Computed values

orthorhombic AcCu₂Al₅ in Immm, no. 71; r²SCAN; Ep,mid/Ep,max of the three principal plasma energies: 0.86; solar absorptance αs (flat surface): 37 %; visible light transmittance of a film 200 nm thick: 0.00 %; plasmonic figure of merit −ε′/ε″ at 555 nm: 0.08; reflectance at 555 nm: 64 %; polarization contrast in reflectance at 555 nm: 4 points
orthorhombic Pr₃RuGe₂ in Pnma, no. 62; r²SCAN; Ep,mid/Ep,max of the three principal plasma energies: 0.48; solar absorptance αs (flat surface): 46 %; visible light transmittance of a film 10 nm thick: 28 %; plasmonic figure of merit −ε′/ε″ at 633 nm: 0.00; reflectance at 633 nm: 53 %; polarization contrast in reflectance at 633 nm: 5 points
tetragonal Nd₂CoAl₄Ge₂ in I4/mmm, no. 139; r²SCAN; Ep,mid/Ep,max of the three principal plasma energies: 1; solar absorptance αs (flat surface): 51 %; visible light transmittance of a film 10 nm thick: 29 %; plasmonic figure of merit −ε′/ε″ at 532 nm: 0.00; reflectance at 532 nm: 43 %; polarization contrast in reflectance at 532 nm: 5 points
orthorhombic HfTiZnN in Cmcm, no. 63; r²SCAN; Ep,mid/Ep,max of the three principal plasma energies: 0.63; solar absorptance αs (flat surface): 45 %; visible light transmittance of a film 200 nm thick: 0.00 %; plasmonic figure of merit −ε′/ε″ at 555 nm: 0.03; reflectance at 555 nm: 56 %; polarization contrast in reflectance at 555 nm: 2 points